Calculated properties

KScTeSe (space group No. 160) by r2SCAN+rVV10 => isochoric specific heat at 298 K 0.330 J/(g K)
Ag<sub>3</sub>(AsO<sub>4</sub>)<sub>2</sub> (space group No. 14) by r²SCAN => isochoric specific heat at 298 K 0.416 J/(g K)
MnTi<sub>2</sub>GeO<sub>6</sub> (space group No. 146) by r2SCAN+U => isochoric specific heat at 298 K 0.618 J/(g K)
NaScSi2O6 (space group C2/c) by r²SCAN => isochoric specific heat at 298 K 0.757 J/(g K)
BaSr2CaSe4 (space group P2/m) by r2SCAN+rVV10 => isochoric specific heat at 298 K 0.290 J/(g K)
MnC4H4O4·4H2O (space group P-1) by r2SCAN+U+rVV10 => isochoric specific heat at 298 K 1.14 J/(g K)
paramontroseite vanadium(IV) oxide (space group No. 62) by r2SCAN+U => isochoric specific heat at 298 K 0.651 J/(g K)
YAg(CO3)2 (space group C2/c) by r²SCAN => isochoric specific heat at 298 K 0.509 J/(g K)
ordered Ba<sub>3</sub>As<sub>0.5</sub>P<sub>1.5</sub> (space group No. 146) by r2SCAN+rVV10 => isochoric specific heat at 298 K 0.244 J/(g K)
AgBiP<sub>2</sub>S<sub>6</sub> (space group No. 2) by r2SCAN+rVV10 => isochoric specific heat at 298 K 0.378 J/(g K)
SrMn<sub>2</sub>AsP (space group No. 107) by r²SCAN => isochoric specific heat at 298 K 0.385 J/(g K)